Computed values

| compound | space group | theory | result |
|---|---|---|---|
| Zr<sub>3</sub>Ni<sub>8</sub>Au | P3m1 | r²SCAN | gold electric field gradient (V<sub>zz</sub>) -2.02 ×10²¹ V/m²; asymmetry parameter of the electric field gradient at Au 0.00; magnitude of e²qQ/h at the Au site 26.7 MHz; frequency of the uppermost Au NQR line 13.3 MHz |
| Ag2HgSiTeSe3 | Cm | r²SCAN+rVV10 | mercury electric field gradient (V<sub>zz</sub>) 22.7 ×10²¹ V/m²; asymmetry parameter of the electric field gradient at Hg 0.48; magnitude of e²qQ/h at the Hg site 212 MHz; frequency of the uppermost Hg NQR line 110 MHz |
| Sc<sub>3</sub>PtGaAl<sub>2</sub>Ge<sub>2</sub> | Amm2 | r²SCAN | platinum electric field gradient (V<sub>zz</sub>) 4.74 ×10²¹ V/m²; asymmetry parameter of the electric field gradient at Pt 0.30 |
| SrIrAs<sub>2</sub> | Cmcm | r²SCAN | iridium electric field gradient (V<sub>zz</sub>) -11.1 ×10²¹ V/m²; asymmetry parameter of the electric field gradient at Ir 0.52 |
| Yb<sub>3</sub>Pt<sub>2</sub>Ga<sub>9</sub> | Immm | r²SCAN | platinum electric field gradient (V<sub>zz</sub>) -8.47 ×10²¹ V/m²; asymmetry parameter of the electric field gradient at Pt 0.61 |
| Sc<sub>2</sub>MgPt<sub>2</sub> | Immm | r²SCAN | platinum electric field gradient (V<sub>zz</sub>) 25.4 ×10²¹ V/m²; asymmetry parameter of the electric field gradient at Pt 0.69 |
| Cs<sub>2</sub>LiIrBr<sub>6</sub> | P-3m1 | r²SCAN+rVV10 | iridium electric field gradient (V<sub>zz</sub>) 0.34 ×10²¹ V/m²; asymmetry parameter of the electric field gradient at Ir 0.00; magnitude of e²qQ/h at the Ir site 6.67 MHz; frequency of the uppermost Ir NQR line 3.34 MHz |
| PtCuAg | I4mm | r²SCAN | platinum electric field gradient (V<sub>zz</sub>) 6.09 ×10²¹ V/m²; asymmetry parameter of the electric field gradient at Pt 0.00 |
| Cu<sub>2</sub>HgSiTe<sub>2</sub>Se<sub>2</sub> | Fmm2 | r²SCAN+rVV10 | mercury electric field gradient (V<sub>zz</sub>) -17.9 ×10²¹ V/m²; asymmetry parameter of the electric field gradient at Hg 0.49 |
| MgTiPt<sub>4</sub>Zn<sub>2</sub> | P4/mmm | r²SCAN | platinum electric field gradient (V<sub>zz</sub>) -14.5 ×10²¹ V/m²; asymmetry parameter of the electric field gradient at Pt 0.42 |
| BaSr<sub>2</sub>CaZn | P4/mmm | r²SCAN | barium electric field gradient (V<sub>zz</sub>) 0.70 ×10²¹ V/m²; asymmetry parameter of the electric field gradient at Ba 0.00; magnitude of e²qQ/h at the Ba site 4.02 MHz; frequency of the uppermost Ba NQR line 2.01 MHz; asymmetry parameter of the electric field gradient at Sr 0.02 |
| YRhAu<sub>2</sub> | I4/mmm | r²SCAN | gold electric field gradient (V<sub>zz</sub>) 5.52 ×10²¹ V/m²; asymmetry parameter of the electric field gradient at Au 0.00 |
| CaIrZnAl | Cmc2<sub>1</sub> | r²SCAN | iridium electric field gradient (V<sub>zz</sub>) -4.97 ×10²¹ V/m²; asymmetry parameter of the electric field gradient at Ir 0.55 |
| VNiPt | Imm2 | r²SCAN | platinum electric field gradient (V<sub>zz</sub>) 13.2 ×10²¹ V/m²; asymmetry parameter of the electric field gradient at Pt 0.07 |
| NiPtZn<sub>3</sub>Sn<sub>2</sub> | P6<sub>3</sub>/mmc | r²SCAN | platinum electric field gradient (V<sub>zz</sub>) -7.33 ×10²¹ V/m²; asymmetry parameter of the electric field gradient at Pt 0.00 |
| VPt2Al4 | R-3m | r²SCAN | platinum electric field gradient (V<sub>zz</sub>) 3.45 ×10²¹ V/m²; asymmetry parameter of the electric field gradient at Pt 0.00 |
| TaRh<sub>2</sub>Pt<sub>4</sub> | C2/m | r²SCAN | tantalum electric field gradient (V<sub>zz</sub>) 2.15 ×10²¹ V/m²; asymmetry parameter of the electric field gradient at Ta 0.60; magnitude of e²qQ/h at the Ta site 165 MHz; frequency of the uppermost Ta NQR line 34.1 MHz |
| Mg<sub>8</sub>Rh<sub>2</sub>Pt | C2/m | r²SCAN | platinum electric field gradient (V<sub>zz</sub>) -9.62 ×10²¹ V/m²; asymmetry parameter of the electric field gradient at Pt 0.83 |
| Sr4Pt2Ga3 | C2/m | r²SCAN | platinum electric field gradient (V<sub>zz</sub>) 16.0 ×10²¹ V/m²; asymmetry parameter of the electric field gradient at Pt 0.16 |
| BaPt<sub>2</sub>Al<sub>3</sub> | Cmcm | r²SCAN | platinum electric field gradient (V<sub>zz</sub>) -13.9 ×10²¹ V/m²; asymmetry parameter of the electric field gradient at Pt 0.12 |
| PtGaAl<sub>4</sub> | I4<sub>1</sub>/amd | r²SCAN | platinum electric field gradient (V<sub>zz</sub>) -2.74 ×10²¹ V/m²; asymmetry parameter of the electric field gradient at Pt 0.00 |
| Y4ZnPTe2 | P2/m | r²SCAN+rVV10 | zinc electric field gradient (V<sub>zz</sub>) -5.17 ×10²¹ V/m²; asymmetry parameter of the electric field gradient at Zn 0.13; magnitude of e²qQ/h at the Zn site 15.2 MHz; frequency of the uppermost Zn NQR line 4.56 MHz; phosphorus electric field gradient (V<sub>zz</sub>) 0.48 ×10²¹ V/m²; asymmetry parameter of the electric field gradient at P 0.30 |
| ScFeIr | Imma | r²SCAN | iridium electric field gradient (V<sub>zz</sub>) -26.8 ×10²¹ V/m²; asymmetry parameter of the electric field gradient at Ir 0.34; magnitude of e²qQ/h at the Ir site 529 MHz; frequency of the uppermost Ir NQR line 269 MHz |
| RhAuZn<sub>2</sub> | I4/mmm | r²SCAN | gold electric field gradient (V<sub>zz</sub>) 19.2 ×10²¹ V/m²; asymmetry parameter of the electric field gradient at Au 0.00; magnitude of e²qQ/h at the Au site 254 MHz; frequency of the uppermost Au NQR line 127 MHz |